First-principles data

* bare Si(100), with buckled dimers (p(2×2)), Cl atom (bonded to Al, and to Si of the surface; one of 2 alike) of intact adsorbed AlCl3, coverage 0.85 per nm²: r²SCAN on r²SCAN+rVV10 geometries ground-state Bader charge of Cl -0.78 e, Q_Bader of Cl (final state, incl. core-hole charge) -0.08 e, extra electrons in the adsorbate's Bader volumes with the core hole relative to the ground state (overestimate of charge transfer) 0.30, spread of initial-state Cl 2p3/2 binding-energy shifts over like sites (maximum minus minimum) 0.10 eV